Calculations on the point defect Pt_{Hf} in hafnium silicate (HfSiO4) [I41/amd] with r2SCAN meta-GGA yield a distance from the Pt atom to its nearest neighbour, O (charge +1) of 1.99 Å, a displacement of the Pt atom from the lattice site (charge +1) of 0.43 Å, a distance from the Pt atom to its nearest neighbour, O (charge 0) of 1.99 Å, a displacement of the Pt atom from the lattice site (charge 0) of 0.45 Å, a distance from the Pt atom to its nearest neighbour, O (charge -1) of 2.04 Å and a displacement of the Pt atom from the lattice site (charge -1) of 0.36 Å.